Simulation summary

crystal	symmetry	functional	result
Y2ScAlN4	R3m	PET-OMAD-S (machine-learned potential)	lowest optical-branch frequency at the BZ center (negative for an imaginary mode) 115.3 1/cm
ordered MnGa₀.₅Al₀.₅	Pmmm	PET-OMat-S (machine-learned potential)	lowest optical-branch frequency at the BZ center (negative for an imaginary mode) 158.5 1/cm
ordered CdS₀.₄Se₀.₄Te₀.₂	Imm2	PET-OMAD-S (machine-learned potential)	lowest optical-branch frequency at the BZ center (negative for an imaginary mode) 30.08 1/cm
Bi2Sb2Se3Te3	Cm	PET-MAD-S 1.6 (machine-learned potential)	lowest optical-branch frequency at the BZ center (negative for an imaginary mode) 31.41 1/cm
ordered SrHf₀.₅Ti₀.₅O₃	I4/m	DFT (PBEsol)	lowest optical-branch frequency at the BZ center (negative for an imaginary mode) -26.12 1/cm; average high-frequency dielectric constant 5.251; static refractive index n(0) averaged over directions 2.291; optical anisotropy Δn (ne − no) 0.020
Si₃GeSn₂	I4̄m2	DFT (PBEsol)	lowest optical-branch frequency at the BZ center (negative for an imaginary mode) 61.84 1/cm
PdNiSi₂ (palladium nickel silicide)	P2₁	MACE-MPA-0 (machine-learned potential)	lowest optical-branch frequency at the BZ center (negative for an imaginary mode) 86.87 1/cm
Na₃Pb₂ intermetallic	C2/m	PET-OMat-S (machine-learned potential)	lowest optical-branch frequency at the BZ center (negative for an imaginary mode) 42.75 1/cm
ordered Sb₂Se₁.₅Te₁.₅	Pm	PET-OMAD-S+D3(BJ) (machine-learned potential)	lowest optical-branch frequency at the BZ center (negative for an imaginary mode) 21.43 1/cm
Ru₃Ni intermetallic	Pmmm	PET-OMat-S (machine-learned potential)	lowest optical-branch frequency at the BZ center (negative for an imaginary mode) 135.8 1/cm
CdHgZnTe₃ (cadmium mercury zinc telluride)	P3m1	Stillinger-Weber (force field)	lowest optical-branch frequency at the BZ center (negative for an imaginary mode) 35.11 1/cm
ordered In₀.₅Ga₀.₅S₀.₅Te₀.₅	Pmn2₁	DFT (PBEsol)	lowest optical-branch frequency at the BZ center (negative for an imaginary mode) 41.92 1/cm